Calculated properties

Q: What does PBE+D3(BJ) give for ordered GaTe0.5Se0.5 (space group P-3m1, No. 164)?
A: The unit-cell parameter a is 3.934 angstrom and the cell parameter along the c axis is 16.26 angstrom.

Task: estimate the MS2 result for ordered TiTa0.5Nb0.5O4 (space group Immm, No. 71).
Answer: max. atomic spin moment ms 0.505 Bohr magnetons